DFT results

Compound & Space group & Method & Plasma frequency [eV] & Rms Fermi velocity [×10⁵ m/s] & Resistivity times mean free path [×10⁻¹⁶ Ω m²] & Lowest plasma frequency [eV] & Highest plasma frequency [eV] & Resistivity times mean free path along best axis [×10⁻¹⁶ Ω m²] \\
\hline
monoclinic Cu$_2$Zn$_5$ & C2/c & r2SCAN meta-GGA & 8.34 & 12.5 & 9.23 & 7.89 & 8.76 & 8.41 \\
hexagonal Rh$_2$Sn$_3$Y$_3$ & P$\bar{6}$2m & r2SCAN meta-GGA & 4.08 & 4.93 & 16.8 & 3.30 & 5.30 & 10.6 \\
monoclinic CoNi & Cm & r2SCAN meta-GGA & 6.55 & 4.55 & 7.45 & 6.07 & 7.34 & 5.56 \\
orthorhombic CaGaLaRh & Amm2 & r2SCAN meta-GGA & 3.21 & 3.80 & 19.2 & 2.56 & 3.88 & 14.4 \\